DFT results

When the reaction SnCl4(g) + H* → SnCl3* + HCl(g) (exchange with a surface group; the two bonds swap partners) at a surface Si atom at a step's edge on hydrogen-covered silicon (001)-2×1 surface containing nonrebonded SB steps (surface cell area 4.73 nm²) is calculated with HSE06-D3(BJ)//r2SCAN+rVV10 (remark: not checked against measurements), the adsorption energy before reaction (negative if bound) is -0.52 eV, the reaction energy (from the separated reactants to the separated products) is -0.28 eV, the reaction energy (from the separated reactants to the adsorbed products, before desorption) is -0.58 eV and the desorption energy of the gaseous product is 0.30 eV. We ran ωB97M-V//r2SCAN+rVV10 on the ligand transfer F* + SiCl4 → Cl* + SiFCl3, which hands Cl to a top Si atom (originally bonded to 3 O and 1 F) on α-cristobalite SiO2(101) with 4.9 F per nm² (1.63 nm² cell) (remark: not checked against measurements) and found that its adsorption energy before reaction (negative if bound) is -0.39 eV, its reaction energy (from the separated reactants to the separated products) is -0.02 eV, its reaction energy (from the separated reactants to the adsorbed products, before desorption) is -0.42 eV and its desorption energy of the gaseous product is 0.40 eV. When the etch step (*Ge)(*GeH)(*Si)Si(OH) + HF(g) → (*Ge)(*GeH)SiF(OH) + *SiH (HF breaking the Si-Si back bond) on Si0.5Ge0.5(100) with Si–OH and Ge–H on every dimer, alternating between the two sides of the row (1.22 nm² surface cell, reaction at Si breaking its 2.36 Å bond, initial-state bond distances 1.66 Å (O), 2.36 Å (Si), 2.40 Å (Ge) and 2.47 Å (Ge)) is calculated with RPBE//r2SCAN+rVV10 (remark: not checked against measurements; one random arrangement of the alloy), the adsorption energy before reaction (negative if bound) is -0.35 eV and the reaction energy (from the separated reactants to the product) is -0.51 eV. We ran RPBE//r2SCAN+rVV10 on the etch step (*Ge)2(*GeH)GeH + H2O(g) → (*Ge)(*GeH)GeH(OH) + *GeH (H2O breaking the Ge-Ge back bond) on dimer-reconstructed Ge(100)-(2×1) surface with each dimer atom capped by one H (surface unit cell of 1.28 nm²) (remark: not checked against measurements) and found that its adsorption energy before reaction (negative if bound) is 0.09 eV and its reaction energy (from the separated reactants to the product) is 1.08 eV.